Calculated properties

formula	symmetry	case	theory	remark	result
ZrTiSi2 (010) surface	P2_1/m	3.7 Å film	DFT-PBEsol	doubtful: it includes the strain energy of another functional's geometry	surface energy 2.1 J/m2
Sc2BiO4Br	P4/mmm	(101) surface, 7.2 Å film	DFT-PBE	-	surface energy 0.5 J/m2
CrReO4	P-43m	-	DFT-r2SCAN	-	shear modulus (Hill average) 15.04 GPa; Young's modulus (Hill average) 42.68 GPa; elastic constant C11 103.6 GPa; elastic constant C12 79.87 GPa; elastic constant C44 17.60 GPa; Poisson's ratio (Hill average) 0.419
TaNbO3	Cm	-	revTPSS	-	density of states within about 0.4 eV of the Fermi level 0.226 states/eV per atom
MgGeN2 (11-20) surface	P3m1	6.4 Å film	vdW-DF-C09	-	ionization energy 4.9 eV
AgCuIn4	I422	-	MACE-MPA-0 (machine-learned potential)	without LO-TO splitting	highest zone-center phonon frequency 160 cm-1
V3B2 (100) surface	P4/mbm	5.7 Å film	DFT-PBE	-	work function 4.1 eV
Fe4Co2NiPd	Pmma	-	MS2	doubtful: it includes the strain energy of another functional's geometry	energy of mixing from Fe2CoNi and Fe2CoPd in the Pmma structure 49.63 meV/atom
InGa (110) surface	Pm-3m	12.5 Å film	DFT-r2SCAN	doubtful	density of states within about 0.2 eV of the Fermi level 0.489 states/eV per atom
TiTaAl4	Amm2	(010) surface, 9.7 Å film	DFT-r2SCAN	-	surface energy 1.9 J/m2
Al7Ga	Fm-3m	-	rVV10	doubtful: it includes the strain energy of another functional's geometry	energy of mixing from Al and Ga in the Fm-3m structure 22.28 meV/atom
Ga2AlN3 (010) surface	Imm2	4.8 Å film	DFT-r2SCAN	-	ionization energy 5.6 eV
TiSiC2	P3m1	-	DFT-PBEsol	-	formation energy -0.1 eV/atom
IrCo2Ni (100) surface	P2_1/m	15.4 Å film	DFT-PBE	-	mean distance to the nearest neighbour 2.461 Å; distance between the film's outermost nuclei 14.00 Å; shortest distance between two atoms 2.333 Å
W2CoB2	Immm	(100) surface, 9.5 Å film	DFT (LDA)	-	work function 5.0 eV
PdCoSi4	P4/mmm	-	DFT-PBE	-	density of states within about 0.4 eV of the Fermi level 0.225 states/eV per atom
TaNb3S8 (100) surface	Cmmm	8.5 Å film	WC	-	work function 5.2 eV
Zn2HfSnO6	R3	neutral Cu interstitial, 40-atom cell	DFT-PBE	-	calculated widest gap near the Fermi level 1.501 eV; calculated gap between filled and empty levels 0.000 eV
IrCo	R-3m	(11-20) surface, 6.7 Å film	DFT-PBE	not the ground state	calculated band gap 0.0 eV
B20 CoGe (001) surface	-	6.9 Å film	DFT (LDA)	doubtful: it includes the strain energy of another functional's geometry	surface energy 1.7 J/m2
TiSi	Fm-3m	(110) surface, 10.7 Å film	DFT-PBEsol	-	density of states within about 0.2 eV of the Fermi level 0.771 states/eV per atom
YHg (110) surface	Pm-3m	13.0 Å film	DFT-PBEsol	-	surface energy 1.0 J/m2
WMo3Te8	Pmm2	-	HSE06@PBE	-	calculated band gap 1.1 eV
NiPdGe2	Pmn21	-	DFT-r2SCAN	-	density of states within about 0.2 eV of the Fermi level 0.267 states/eV per atom